Calculated properties

| Crystal | Symmetry | System | Functional | Remark | Result |
|---|---|---|---|---|---|
| Mn$_2$SnS$_4$ (manganese tin sulfide) | Cmmm | substitutional N impurity at the S site (5-fold site), on 1 of 16 sublattice sites | r2SCAN+rVV10 | - | theoretical widest band gap in the vicinity of the Fermi level 0.520 eV; theoretical energy gap between occupied and unoccupied states 0.000 eV |
| intermetallic ZrTi$_3$Pd$_{12}$ | P4/mmm | neutral Pd vacancy defect (site 2 of 5), 32-atom supercell, referenced to the pure elements | PBEsol | - | ΔE$_f$ 2.42 eV |
| intermetallic Ti$_4$Nb$_3$Pt$_2$ | - | (10-10) slab, thickness: approx. 8 Å, indexing: ordered cell, substitution: Au for outermost Pt | MS1 | - | work function φ 3.93 eV |
| CsGaP (cesium gallium phosphide) | Immm | (100) surface, 3.8 Å slab | HSE06 | - | theoretical band gap 2.13 eV |
| CuAl2-type AgIn$_2$ | - | substitutional Ir impurity at the Ag site, on 1 of 8 sublattice sites | HSE06 | - | ΔE$_{sub}$ -0.64 eV |
| HfZrTaS$_6$ (hafnium zirconium tantalum sulfide) | P312 | - | rVV10 | - | formation enthalpy -1.49 eV per atom |
| In$_4$Se$_3$S | Pm | - | rVV10 | without LO-TO splitting | highest phonon wavenumber at q = 0 (without LO–TO splitting) 271 cm^-1 |
| CdHg2S3 | I-4m2 | (100) surface, 8.3 Å film | HSE06 | - | theoretical smallest valence-to-conduction band gap at the same k-point 1.774 eV |